Computed values

Formula & Space group & Method & Result \\
\hline
C12H9BrCl2N2O4 & P-1 & r2SCAN+rVV10 & electron effective mass along a direction 9° from [11$\bar{1}$] 11 m₀; electron effective mass along a direction 9° from [011] 17 m₀; electron effective mass m* along a direction tilted 19° from the reciprocal axis a* 25 m₀ \\
monoclinic C$_{17}$H$_{15}$BrO & #5 & r2SCAN+rVV10 & electron mass parallel to the b-axis 6.0 m₀; electron effective mass along a direction 10° from the reciprocal axis c* 18 m₀; electron m* at 10° relative to the a axis 45 m₀ \\
orthorhombic BaNdAgTe$_2$Se & #63 & r2SCAN+rVV10 & electron effective mass along [100] 0.33 m₀; electron mass parallel to the b-axis 0.68 m₀; m$_e$* along c 0.85 m₀ \\
monoclinic KLuGeSe$_3$ & #11 & r2SCAN+rVV10 & electron mass parallel to the b-axis 0.15 m₀; electron m* at 4° relative to the a axis 1.4 m₀; electron effective mass along a direction 4° from the reciprocal axis c* 12 m₀ \\